Computed values

| formula | symmetry | case | experiment | theory | remark | result |
|---|---|---|---|---|---|---|
| Sb2SnTe4Se | P1 | - | - | HSE06+D3 | - | cell volume per atom 37.4 A^3/atom |
| ZrYGe (001) | I4/mmm | 7.9 Å thick | - | r2SCAN meta-GGA | - | workfunction 2.73 eV |
| Sr2ScNbO6 | C2/m | - | - | r2SCAN meta-GGA | - | calculated largest gap near EF 3.476 eV; calculated occupied-unoccupied gap 3.476 eV |
| Ca2MgNi2 | Immm | (100) surface, 6.2 Å film | - | vdW-DF-cx | - | workfunction 3.38 eV |
| Be2SrN2 | I4/mcm | - | - | DFT-LDA | doubtful: it includes the strain energy of another functional's geometry | ΔHf -1.29 eV atom⁻¹ |
| AlInAg2Sc4 (10-10) | R-3m | 4.2 Å thick | - | r2SCAN meta-GGA | - | surface energy σ 1.40 J/m² |
| ScYGe4 | P2/c | - | - | r2SCAN meta-GGA | - | cell volume per atom 20.7 A^3/atom |
| PtRh5 (110) | P4/mmm | 3.8 Å thick | - | PET-OMAD-S (machine-learned potential) | - | surface energy σ 2.47 J/m² |
| BiCu2TlCl6 | R-3 | Sb substitutional on Bi, 1 out of 4 | - | HSE06 hybrid DFT | - | calculated largest gap near EF 3.211 eV; calculated occupied-unoccupied gap 3.211 eV |
| CoPS (010) | Pmn2_1 | 4.4 Å thick | - | DFT-LDA | doubtful | workfunction 5.44 eV |
| AuLaAs | P3m1 | neutral interstitial C atom, supercell size: 27 atoms, reference: pure elements | - | DFT-LDA | doubtful: it includes the strain energy of another functional's geometry | ΔEf 2.12 eV |
| W2N3 | - | nanosheet | - | r2SCAN meta-GGA | - | workfunction 7.14 eV |
| ordered Hf0.75Zr2.25O | R32 | P substitutional on O (next to 3 Hf and 3 Zr), 1 out of 8 | - | r2SCAN meta-GGA | - | density of states within about 0.4 eV of the Fermi energy 0.550 states/eV per atom |
| VTl2AgCl6 | - | thin (10-10)-oriented layer, thickness ≈ 12 Å, indices referred to the ordered cell, I substituted for the outermost Cl | - | r2SCAN meta-GGA | - | largest local spin magnetic moment μ_spin 1.834 Bohr magnetons |
| MgCN2 | P6_3/mmc | - | - | r2SCAN meta-GGA | - | lattice parameter along the a axis 3.262 Å; c-axis lattice parameter 9.421 Å |
| AlPdNi5Ta | P4/mmm | - | - | EAM (force field) | - | cell volume per atom 12.9 A^3/atom |
| Al3Ru5Ti2 | P2/m | - | - | PET-OMat-S (machine-learned potential) | without LO-TO splitting | highest Γ-point phonon frequency 338 cm⁻¹ |
| AlNi4La2P3 | P-4m2 | Ga substitutional on Al, 1 out of 4 | - | r2SCAN meta-GGA | - | lattice parameter along the a axis 4.029 Å; c-axis lattice parameter 9.633 Å; mean distance between the dopant and its 4 nearest neighbours 2.367 Å; change in cell volume per atom 0.068 % |
| TlInTiF6 | Cm | (010) surface, 12.1 Å film | - | DFT (PBEsol) | - | electron affinity 4.00 eV |
| PtSn2TiS8 | P2/m | neutral interstitial H atom, supercell size: 24 atoms, reference: pure elements | - | rVV10 | - | ΔEf -0.01 eV |
| Sc8Te (10-10) | P-62m | 14.5 Å thick | - | HSE06 hybrid DFT | doubtful: the differences between the cells may be largely numerical noise or rounding | workfunction 3.40 eV |
| HfPdNiAl | P63mc | neutral Ni vacancy, 32-atom cell | - | DFT (PBEsol) | - | density of states within about 0.4 eV of the Fermi energy 0.565 states/eV per atom |
| ScHfRhZn | F-43m | neutral Rh vacancy, 32-atom cell | - | DFT (PBEsol) | - | density of states within about 0.4 eV of the Fermi energy 0.745 states/eV per atom |
| Ti2HfN (100) | Cmmm | 9.1 Å thick | - | DFT (PBEsol) | - | surface energy σ 2.14 J/m² |
| Ag2Mg13 | P-1 | Pb substitutional on Ag, 1 out of 6 | - | MS2 | doubtful | density of states within about 0.4 eV of the Fermi energy 0.356 states/eV per atom |
| Sn2InNi8 | Immm | - | - | PET-OMat-S (machine-learned potential) | - | cell volume per atom 13.8 A^3/atom |
| Y8Ca | I4/mmm | - | - | r2SCAN meta-GGA | - | ΔHf 0.08 eV atom⁻¹ |
| GaCoZr4 (101) | P4/mcc | 4.1 Å thick | - | DFT (PBEsol) | - | density of states within about 0.2 eV of the Fermi energy 1.337 states/eV per atom |
| scheelite-type TcCsO4 | - | - | - | HSE06 hybrid DFT | - | ΔHf -1.75 eV atom⁻¹ |
| HfO2 (010) | C2/m | 11.8 Å thick | HfO2 (phase not stated): electron affinity 2.5 eV | WC | - | electron affinity 2.51 eV |
| Co3NiCu6 | C2 | - | - | SevenNet-0 (machine-learned potential) | - | ΔHf 0.07 eV atom⁻¹ |
| Hf2PbCaO6 | Imm2 | Sr substitutional on Ca, 1 out of 4 | - | HSE06 hybrid DFT | - | calculated largest gap near EF 4.521 eV; calculated occupied-unoccupied gap 4.521 eV |